Computed values

Task: estimate the r2SCAN on HSE06 geometries result for the Mn–Al complex (Mn(Ga)–Al(Ga)) in gallium(III) nitride (GaN) (charge 0, spin 2, about Cs symmetry, nucleus: Ga with 4 N at 1.92 to 1.95 Å, 3.22 Å from the atom with the most spin, mean of 2 alike) (remark: the isotropic part lacks core polarization; in a test radical the isotropic part was over 25% off the all-electron value).
Answer: gallium-69 contact hyperfine constant 17.2 MHz and anisotropic part (A∥ − a_iso)/2 of the ⁶⁹Ga hyperfine interaction 1.02 MHz